Computed values

At the r2SCAN level, Zn replacing Hf near the interface of an amorphous HfO2 layer on amorphous In3GaZn2O8 (2.0 Å into amorphous HfO2 from interface 1, site bonded to 8 O, EF at the VBM of amorphous In3GaZn2O8, vs hcp Zn and hcp Hf) (remark: one site in one model; not checked against measurements) shows a defect formation energy E_f for q = +1 of 8.97 eV.
According to optB88-vdW//rev-vdW-DF2, TiCl adsorbed on Si/Ti-terminated Ti5Si3(0001) (remark: the same calculation in rev-vdW-DF2 missed its lab check) has a formation energy referenced to solid Ti and gas-phase HCl and H2 of -2.46 eV.
At the rev-vdW-DF2 level, H* on Co/Si-terminated CoSi(100) bearing 17.9 H* per nm² (surface cell area 1.17 nm²) (remark: this method missed its lab check on clean surfaces) shows a formation energy referenced to gas-phase H2 of -0.02 eV and a change in adsorption energy relative to the clean surface (positive = weaker binding) of 0.20 eV.
According to r2SCAN, Ge replacing Hf near the interface of an amorphous HfO2 layer on amorphous SiO2 (0.1 Å into the amorphous HfO2 from interface 2, at a site bonded to 7 O, Fermi level at the VBM of amorphous HfO2, against Ge and hcp Hf) (remark: one site in one model; not converged with the cell's size; not checked against measurements) has a defect formation energy E_f for q = +1 of 7.37 eV.
At the r2SCAN level, interstitial C near the a-HfO2/a-InGaZn4O7 interface (1.1 Å into the amorphous InGaZn4O7 from interface 2, bonded to 3 O at charge +4, bonded to 1 In + 2 O at charge 0, Fermi level at the VBM of amorphous InGaZn4O7, against graphite) (remark: one site in one model; not converged with the cell's size; an unsure charge correction; its depth differs with its charge; not checked against measurements) shows a defect formation energy E_f for q = +4 of -5.86 eV.
At the optB88-vdW//rev-vdW-DF2 level, SiH2I adsorbed on an IrSi(011) slab (axes b < a < c), Si-terminated and precovered with 7.6 Si per nm² (surface cell area 1.57 nm²) (remark: the same calculation in rev-vdW-DF2 missed its lab check on clean surfaces) shows an E_f [SiH4(g)/HI(g)/H2(g) reference] of -1.65 eV.
According to HSE06, F interstitial defect in amorphous InGaZnO4 (site where it relaxes to a fluoride ion in charge state -1, d(F–In) = 2.10, 2.32 Å, d(F–Zn) = 2.24 Å, EF = E_CBM, μ_F = ½E(F2)) (remark: a learned potential made the glass; not checked against measurements; one site in one model; includes a lasting rearrangement of the glass) has an E^f (q = -1) of -3.40 eV.
At the rev-vdW-DF2 level, CHCHCHCHC/RuAl(110) with mixed Al/Ru termination (remark: this method missed its lab check) shows a formation energy w.r.t. CH4(g) + H2(g) of 4.59 eV.